Computed values

ordered CdTe₀.₂Se₀.₈ (Imm2, no. 44) | r²SCAN+rVV10 | mass per unit volume 5.65 g/cm3 | formation energy with respect to competing phases 7 meV per atom | atomization energy per atom 2.67 eV atom⁻¹
Li3B4O6N (R3) | DFT-r2SCAN | mass per unit volume 3.03 g/cm3 | formation energy with respect to competing phases 138 meV per atom | atomization energy per atom 5.92 eV atom⁻¹